Calculated properties

PET-OMat-S (machine-learned potential) gives TiTaGe2Si2 (space group F222) a Hill shear modulus of 100.9 GPa, an aggregate Young's modulus Y (VRH) of 246.3 GPa, a Poisson's ratio (Voigt–Reuss–Hill average) of 0.221, a longitudinal wave speed cL in a polycrystal of 6.023 km s⁻¹, a vt (polycrystal) of 3.606 km s⁻¹ and a θD^el of 478.0 K.
PBEsol gives the (110) surface of CoSi2 (space group P4/mmm) (9.5 Å film) a surface energy γ of 1.37 J/m².
PBEsol predicts that tetragonal Hf1 O4 V1 (space group I-4m2, No. 119) has a volume of 12.2 Å³/atom.
PBE predicts that RuIr (space group P4/mmm) has a volume of 14.1 Å³/atom.
PBE predicts that ZrTi3N4 (space group Cmmm) has a cell parameter a of 6.139 Å, a lattice parameter b of 8.691 Å and a c lattice constant of 3.076 Å.
PBE gives Bi4ZnCdS8 (space group I-4) (remark: doubtful) an effective mass of electrons of 0.24 m₀.
PBE+D3 predicts that a neutral Se interstitial in gamma-GaSe (space group R3m) (28-atom cell, Se-rich) (remark: doubtful: it includes the strain energy of another functional's geometry) has an E_f of 1.07 eV.
PBEsol gives the (11-20) surface of RbSrCO3F (space group P-6m2) (5.3 Å film) an ionization potential (IP) of 5.21 eV.
PBEsol predicts that the (0001) surface of C40 NbSi2 (space group P6222) (6.6 Å film) has a surface energy γ of 2.51 J/m².
LDA predicts that a (100)-oriented surface of tetragonal Au1 Se2 Tl1 (space group I-4m2, No. 119) (film 5.5 angstroms in thickness) has a N(E) within ~0.2 eV of EF of 0.735 states/eV per atom.
r²SCAN gives the (10-10) surface of 2H-SiC (space group P63mc) (10.7 Å film, hydrogen-capped) an electron affinity χ of 1.98 eV.
PBEsol gives Cs2PbSnIBr5 (space group Pmmm) a volume of 40.8 Å³/atom.
In experiments on GaP (F-43m), the surface energy is 0.94 J/m² ((110) face, fracture energy, fracture experiments). SevenNet-l3i5+D3(BJ) (machine-learned potential) predicts that the (11-20) surface of wurtzite GaP (space group P63mc) (7.6 Å film) has a surface energy γ of 0.91 J/m².
revPBE gives a (100)-oriented surface of rutile stannic oxide (space group P42/mnm, No. 136) (film 4.8 angstroms in thickness) (remark: doubtful: it includes the strain energy of another functional's geometry) a surface energy γ of 0.87 J/m².
SevenNet-l3i5+D3(BJ) (machine-learned potential) predicts that a neutral Hf vacancy in orthorhombic HfO2 (hafnia) (space group Pca21, No. 29) (in the hafnium-rich limit, using a cell of 24 atoms) has an E_f of 16.65 eV.
LDA gives a (100)-oriented surface of orthorhombic iron diselenide (film 16.5 angstroms in thickness) (remark: doubtful: it includes the strain energy of another functional's geometry) a surface energy γ of 1.91 J/m².